Within HSE06, Ga2CdSe2Te2 (P1, No. 1) is found to have a calculated widest gap near the Fermi level of 2.028 eV and a calculated gap between filled and empty levels of 2.028 eV. Within optB88-vdW, Hf substituting for Ti in Al4Ni2CoTi (P4/mmm, No. 123) (substitution level 1/4) is found to have a density of states within about 0.4 eV of the Fermi level of 0.570 states/eV per atom. The (110) surface of YbB6 (Pm-3m) (8.7 Å film) was studied in PBEsol (remark: 4f levels left out), where its calculated band gap equals 0.00 eV. Experimentally, bulk YbB6 (Pm-3m) has a band gap of 0.3 eV (approximate, B 2p to Yb 5d). Within PET-MAD-S 1.6 (machine-learned potential), ordered Sr0.25Ca0.75Ag2Al2 (I4mm, No. 107) is found to have a transverse speed of sound in a polycrystal of 1.930 km/s and an elastic Debye temperature of 234.4 K.